Cs2H2Te in C2/c by MS-PBEl -> electron band mass 0.64 m0
Sn6Ru5Co in C2/m, -2.4% equibiaxial strain in (001) by PBEsol+DMFT -> maximum PM-phase persistent d-shell moment 0.894 Bohr magnetons, largest equal-time local magnetic moment of any d shell 1.545 Bohr magnetons, quasiparticle mass renormalisation 1.734
Hf2Ge in I4/mcm, uniaxial strain ε = -3% along [110] by vdW-DF3-opt1 -> elastic strain energy 12.47 meV per atom, uniaxial tensile stress (negative in compression) -6.896 GPa
HfTi4N in C2/c by DFT-r2SCAN -> shortest Hf–neighbor distance in the first coordination shell 2.963 Å, longest center-to-vertex distance in the Hf coordination polyhedron 3.114 Å
Be2CuGaTe4 in I-42m by DFT-r2SCAN -> hole conductivity effective mass (directional harmonic mean) 0.271 m0, arithmetic mean of the Voigt and Reuss shear moduli 34.07 GPa, Young's modulus (Voigt–Reuss–Hill average) 85.25 GPa, c11 89.25 GPa, c12 41.67 GPa
FeGa in Pm-3m by GAM (remark: doubtful: it relaxed to a cell whose proportions differ from the given one's by over 8%) -> mean density of states in a window of roughly ±0.4 eV centred on E_F 1.051 states/eV per atom, DOS spin polarization near E_F -74.12 %, highest spin magnetic moment among all atomic sites 2.439 Bohr magnetons, magnetocrystalline anisotropy energy (positive for an easy axis) -0.123 meV per atom, uniaxial magnetocrystalline anisotropy constant K_u (positive for easy axis) -1.504 MJ/m³, orbital contribution to the magnetic moment of the most magnetic element 0.078 Bohr magnetons
silver(I) cyanide in R3m by DFT (LDA) (remark: doubtful: it relaxed to a cell whose proportions differ from the given one's by over 8%) -> volume 16 Å3/atom
InAu in P21/m by HISS -> mean density of states in a window of roughly ±0.2 eV centred on E_F 0.259 states/eV per atom
Cd4Hg2SeSTe4 in C222 by CAM-B3LYP -> calculated band gap 3.1 eV
CuAu3 in I4/mmm by EAM (force field) -> c44 53.70 GPa, Poisson's ratio (Voigt–Reuss–Hill average) 0.396
Pb2SrN2 in P-3m1 by LAK -> calculated minimum vertical band gap 0.703 eV
Ni4Ta3 in I4/mmm, uniaxial strain ε = -2% along [100] by DFT (LDA) -> mean density of states in a window of roughly ±0.2 eV centred on E_F 0.530 states/eV per atom
NbK3O8 in I-42m by MACE-MPA-0 (machine-learned potential) -> volume 16 Å3/atom
L12 Co3Ti, under uniaxial strain of +2.4% in the [111] direction, other dimensions fixed by DFT-r2SCAN (remark: doubtful) -> mean density of states in a window of roughly ±0.2 eV centred on E_F 0.824 states/eV per atom, Fermi velocity averaged over the Fermi surface 2.765 10⁵ m/s, DOS spin polarization near E_F -92.98 %, highest spin magnetic moment among all atomic sites 1.312 Bohr magnetons, elastic strain energy 7.631 meV per atom, uniaxial tensile stress (negative in compression) 8.572 GPa
monoclinic gallium sesquiselenide, uniaxial strain ε = +1% along [001] by DFT-r2SCAN -> hole conductivity effective mass (directional harmonic mean) 0.412 m0, elastic strain energy 0.509 meV per atom, uniaxial tensile stress (negative in compression) 0.726 GPa
SnGaBa2P in P21/m by SevenNet-0 (machine-learned potential) (remark: without LO-TO splitting) -> maximum zone-center phonon frequency (no LO-TO splitting) 349 cm^-1